With r2SCAN, we obtain for In2Ca2SrGe [Cmcm, no. 63] an electric field gradient (EFG) Vzz at germanium nuclei of -5.82 ×10²¹ V/m², a η of the EFG at Ge of 0.83, an absolute value of eQV_zz/h at the germanium nucleus of 27.6 MHz and a highest Ge NQR frequency of 4.33 MHz.
With r2SCAN, we obtain for TcLi2F7 [C2/c, no. 15] a volume of 12.1 Å3/atom.
With r2SCAN, we obtain for VCuGa2 [P4/mmm] a magnetic moment per atom of 0.00 Bohr magnetons per atom.
With r2SCAN, we obtain for Ga3Ag5 [Pmm2, no. 25] a Drude plasma frequency of 7.26 eV, a Fermi-surface rms average of vF of 11.4 ×10⁵ m/s, a product of resistivity and mean free path of 11.2 ×10⁻¹⁶ Ω m², a lowest Drude plasma frequency of 6.84 eV, a max. plasma freq. of 7.73 eV and a ρλ along the most favorable axis of 9.59 ×10⁻¹⁶ Ω m².
With r2SCAN, we obtain for SnTiF6 [C2/m, no. 12] a r2SCAN gap without SOC of 2.70 eV.
Calculations on TiBi2Tl3Te6 [C2/m, no. 12] with r2SCAN+rVV10 shifted to the HSE06 gap yield a long-wavelength limit of the optical refractive index n∞ of 3.98, an ion-clamped dielectric constant of 15.8, a refractive index at 589 nm of 4.79, a Δn (long-wavelength limit) of 0.195, a refractive-index anisotropy at 589 nm of 0.512 and a photon energy hν at the 1 per micron onset of direct absorption of 1.14 eV.
With r2SCAN, we obtain for CeCoC2 [Cc] a formation energy from the elements of -0.33 eV/atom.
Calculations on TiHfRbN3 [Cmcm, no. 63] with r2SCAN yield a calculated direct band gap with SOC of 1.27 eV.